Simulation summary

HSE06 with spin-orbit coupling where it matters, over all directions run on chalcopyrite BeSnAs₂ (I4̄2d, #122), carriers: electrons finished: electron effective mass m* = 0.32 m_0
HSE06 with spin-orbit coupling where it matters, over all directions run on YWN₂ (P1̄, #2), carriers: electrons finished: electron effective mass m* = 0.40 m_0
HSE06 with spin-orbit coupling where it matters, over all directions run on SiSe (Pmna, #53) finished: electron effective mass m* = 0.40 m_0
r2SCAN, without spin-orbit coupling, over all directions run on ordered BeGe₀.₅Si₀.₅N₂ (I4̄, #82) finished: electron effective mass m* = 0.40 m_0
HSE06 with spin-orbit coupling where it matters run on AgMn₃Cl₈ (C2/m, #12) (remark: without spin-orbit coupling) finished: electron effective mass m* = 1.94 m_0
HSE06 with spin-orbit coupling where it matters, over all directions run on CuIn3Sb2Te2 (P-4m2), carriers: electrons finished: electron effective mass m* = 0.05 m_0
HSE06 with spin-orbit coupling where it matters, over all directions run on wurtzite-derived Zn₂PN₃ finished: electron effective mass m* = 0.35 m_0
r2SCAN+rVV10, without spin-orbit coupling, over all directions run on Sr₃SiO (Pnma, #62) finished: electron effective mass m* = 0.24 m_0
HSE06 with spin-orbit coupling where it matters, over all directions run on BaZnGeSe4 (Ama2) finished: electron effective mass m* = 0.44 m_0
HSE06 with spin-orbit coupling where it matters, over all directions run on tetragonal double perovskite Sr2CdWO6 (I4/m) finished: electron effective mass m* = 3.28 m_0
HSE06 with spin-orbit coupling where it matters, over all directions run on RhSbSe (P2₁3, #198) finished: electron effective mass m* = 1.81 m_0
HSE06 with spin-orbit coupling where it matters, over all directions run on AgIn2PSe2 (I-4m2) finished: electron effective mass m* = 0.10 m_0